Simulation summary

HSE06 at r2SCAN's lattice run on 4H-carborundum, N_i-Ti_Si pair, 4H polytype, charge 0, Cs symmetry, local vibrational mode: the 2nd highest of 2, mostly of atoms other than the defect's N, in a phonon gap (remark: its lab check passed, but had no case like this) finished: ν_harm = 686 cm^-1
PBEsol run on AlN(10-10), with one OH on each top Al and one H on each top N, band of the bend of NH bonded to three Al (the higher in wavenumber of 2 such; one mode per cell) at the reacting site after the step O-H* + HfCl4 → O-HfCl3* + HCl, 0.9 nm² cell (remark: the product may have lower forms) finished: ν̃_harm = 1009 cm^-1
r2SCAN+rVV10 run on MgO(111) surface carrying 13.1 bridging OH groups per nm², band of the antisymmetric Hf-N stretch of N bonded to two C and Hf (mixed with the rock of CH3 bonded to N; one mode per cell) at the reacting site after the step O-H* + Hf(NMe2)4 → O-Hf(NMe2)3* + HNMe2, supercell cross-section 0.9 nm² (remark: such values missed their lab check in r2SCAN+rVV10; the product may have lower forms) finished: ν̃_harm = 498 cm^-1, harmonic wavenumber after deuteration (H → D) = 432 cm^-1
rev-vdW-DF2 run on hydroxylated α-cristobalite SiO2(101) (single silanols, 4.9 OH/nm²), band of the rock of CH3 bonded to C (mixed with the twist of CH2 bonded to C and Mo; the higher in wavenumber of 2 such; one mode per cell) at the reacting site after the step O-MoCl4* + AlEt3 → O-MoEtCl3* + AlEt2Cl (earlier: MoCl5 binds at O-H and loses Cl as HCl), supercell cross-section 1.6 nm² (remark: such values missed their lab check in r2SCAN+rVV10; the product may have lower forms) finished: ν̃_harm = 1187 cm^-1
RPBE at r2SCAN's lattice run on GaAs (gallium monoarsenide), Be_Ga-As_Ga pair, charge +1, Cs symmetry, local vibrational mode: the 2nd highest of 3 finished: ω_harm (64-site cell, 1 k-point) = 512 cm^-1
rev-vdW-DF2 run on clean Si0.25Ge0.75(001) (2 × 1), band of the Si-H stretch of SiH bonded to two Ge and Si (one mode per cell) at the reacting site after the step AsH3(g) → AsH2* + H* (at the two atoms of one dimer (bare Si and bare Si)), supercell cross-section 2.5 nm² (remark: the product may have lower forms) finished: ν̃_harm = 2077 cm^-1
PBEsol run on NH2/NH-terminated β-Si3N4(0001) (6.0 NH2 nm⁻², 6.0 NH nm⁻²), band of the Si-N stretch of NH2 bonded to Si (mixed with the motion of the slab's own bonds; 5 modes per cell) at the reacting site before the step N-H* + Hf(NEtMe)4 → N-Hf(NEtMe)3* + HNEtMe, supercell cross-section 1.5 nm² (remark: such values missed their lab check in r2SCAN+rVV10) finished: intensity-weighted mean harmonic frequency = 824 cm^-1
rev-vdW-DF2 run on hydroxylated m-HfO2(-111) surface (OH coverage: 2.3 nm⁻² terminal, 2.3 nm⁻² bridging), band of the O-H stretch of hydrogen-bonded OH bonded to three Hf (one mode per cell) at the reacting site after the step O-H* + O-MoO2Cl* → (O)2MoO2* + HCl (earlier: MoO2Cl2 binds at O-H and loses Cl as HCl), supercell cross-section 1.3 nm² (remark: such values missed their lab check in r2SCAN+rVV10; other bonds also changed, which the equation doesn't show; the product may have lower forms) finished: ν̃_harm = 3476 cm^-1
PBEsol run on hydroxyl-terminated α-Al2O3(0001) (15.3 μ-OH/nm²), band of the symmetric Si-Cl stretch of Cl bonded to Si (mixed with the motion of the slab's own bonds; one mode per cell) at the reacting site after the step O-H* + SiCl4 → O-SiCl3* + HCl, supercell cross-section 1.4 nm² (remark: such values missed their lab check in r2SCAN+rVV10; the product may have lower forms; less sure, as it couples to atoms that were held) finished: ν̃_harm = 428 cm^-1
r²SCAN run on monoclinic ZrO2 in P21/c, N on O's site next to Y on Zr's site, charge +4, at a 3-fold site of O, C1 symmetry, local vibrational mode: the highest of 3, mainly a stretch of O-N (remark: its lab check passed, but had no case like this; the structure may be metastable in r2SCAN) finished: ν_harm = 1339 cm^-1, harmonic vibrational frequency with the defect's ¹⁴N replaced by ¹⁵N = 1314 cm^-1, harmonic wavenumber after ¹⁶O → ¹⁸O isotopic substitution of one oxygen atom 1.25 Å from the defect's nitrogen = 1309 cm^-1
rev-vdW-DF2 run on otherwise H-covered Si(111), band of the rock of SiH2 bonded to Cl and Si (mixed with the motion of the slab's own bonds; one mode per cell) at the reacting site after the step SiH2Cl2(g) → SiH2Cl* + Cl* (at two neighbouring top atoms (bare Si and bare Si)), 1.2 nm² cell (remark: the product may have lower forms) finished: ν̃_harm = 470 cm^-1
rev-vdW-DF2 run on adsorbate-free Ir(111), band of the rock of CH3 bonded to N (mixed with the antisymmetric N-C stretch of CH3 bonded to N; the 3rd highest in wavenumber of 4 such; 5 modes per cell) at the reacting site after the step Hf(NMe2)4 → Hf(NMe2)3* + NMe2*, supercell cross-section 1.0 nm² (remark: such values missed their lab check in r2SCAN+rVV10; the product may have lower forms) finished: intensity-weighted mean harmonic frequency = 1107 cm^-1
r2SCAN+rVV10 run on GaN(10-10), clean surface, band of the symmetric C-H stretch of CH3 bonded to N (8 modes per cell) at the reacting site after the step Hf(NMe2)4 → Hf(NMe2)3* + NMe2*, supercell cross-section 1.0 nm² (remark: the product may have lower forms) finished: intensity-weighted mean harmonic frequency = 2944 cm^-1, ν_anh (Morse estimate) = 2812 cm^-1, harmonic wavenumber after deuteration (H → D) = 2114 cm^-1
r²SCAN run on diamond-cubic Ge in Fd-3m, As on Ge's site next to interstitial F, at the measured lattice, charge 0, C3v symmetry, local vibrational mode: the only one, mainly a stretch of Ge-F (remark: the cell may be too small) finished: ν_harm = 325 cm^-1, ω_harm (64-site cell, 1 k-point) = 336 cm^-1
RPBE at r2SCAN's lattice run on c-boron nitride, point defect B_i, charge +1, D2d symmetry, local vibrational mode: the highest of 2, mainly a stretch of B-B finished: ν_harm = 1690 cm^-1
rev-vdW-DF2 run on adsorbate-free Cu(111), band of the bend of CH bonded to two C and Cu (mixed with the bend of CH bonded to two C; the 2nd highest in wavenumber of 8 such; one mode per cell) at the reacting site after the step RuCp2 → Ru(C5H5)* + C5H5*, supercell cross-section 0.9 nm² (remark: such values missed their lab check in r2SCAN+rVV10; the product may have lower forms) finished: ν̃_harm = 1224 cm^-1
r²SCAN run on 2H-molybdenum(IV) sulfide in P6_3/mmc, Re_Mo-C_S pair, 2H polytype, at the measured lattice, charge +1, Cs symmetry, local vibrational mode: the highest of 3 finished: ν_harm = 635 cm^-1, harmonic LVM frequency (defect carbon as ¹³C instead of ¹²C) = 612 cm^-1
r2SCAN+rVV10 run on adsorbate-free Mo(110), band of the wag of CH2 bonded to C and three Mo (one mode per cell) at the reacting site before the step Et* → CH2=CH2* + H* (earlier: Et is adsorbed alone), supercell cross-section 1.1 nm² (remark: such values missed their lab check in r2SCAN+rVV10) finished: ν̃_harm = 1194 cm^-1, harmonic wavenumber after deuteration (H → D) = 941 cm^-1
PBEsol run on H2S/zb-ZnS(110) (one molecule per top-layer Zn, 1/3 dissociated into SH and H), band of the S-H stretch of hydrogen-bonded SH2 bonded to Zn (the higher in wavenumber of 2 such; one mode per cell) at the reacting site before the step S-H* + HfCl4 → S-HfCl3* + HCl, supercell cross-section 1.2 nm² finished: ν̃_harm = 2077 cm^-1
r²SCAN run on GaP (gallium monophosphide), O_P-Mg_Ga pair, charge -1, Cs symmetry, local vibrational mode: the highest of 3, shared by the defect's O and Mg finished: ν_harm = 503 cm^-1, ω_harm (64-site cell, 1 k-point) = 491 cm^-1, harmonic vibrational frequency with ¹⁸O substituted for ¹⁶O at the defect O atom = 482 cm^-1, harmonic wavenumber ν̃ of the ²⁶Mg-labelled defect (²⁶Mg replacing ²⁴Mg) = 499 cm^-1
r2SCAN+rVV10 run on adsorbate-free W(110), band of the Mo-O stretch of O bonded to Mo and W (mixed with the W-O stretch of O bonded to Mo and W; one mode per cell) at the reacting site after the step MoO2Cl2 → MoOCl2* + O*, supercell cross-section 1.1 nm² (remark: such values missed their lab check in r2SCAN+rVV10; the product may have lower forms) finished: ν̃_harm = 627 cm^-1
HSE06 at r2SCAN's lattice run on zircon-type ZrSiO4, P_Si-F_O pair, charge 0, Cs symmetry, local vibrational mode: the only one, mostly of atoms other than the defect's P and F, in a phonon gap (remark: its lab check passed, but had no case like this) finished: ν_harm = 830 cm^-1
r²SCAN run on AlAs (aluminium arsenide), H_i-C_As pair, charge 0, C3v symmetry, local vibrational mode: the 8th highest of 9, mostly of atoms other than the defect's H and C, in a phonon gap (remark: its lab check passed, but had no case like this) finished: ν_harm = 290 cm^-1
PBEsol at r2SCAN's lattice run on CuAu-I ordered InGaAs2 in P-4m2, Si on In's site, In and Ga in alternate (001) planes (the real alloy is mostly random), charge +1, D2d symmetry, local vibrational mode: the 2nd highest of 2, 2-fold degenerate finished: ω_harm (64-site cell, 1 k-point) = 345 cm^-1